Computed values

When a neutral O atom on N's site in H-terminated GaN(000-1) (75% H coverage of the top-layer atoms, lateral cell area 1.05 nm²) is calculated with r2SCAN+rVV10 (remark: its electronic state is in doubt; the polar slab has an unscreened field), the mean length of the O atom's bonds to the host (in the top atomic layer (a threefold site)) is 1.91 Å.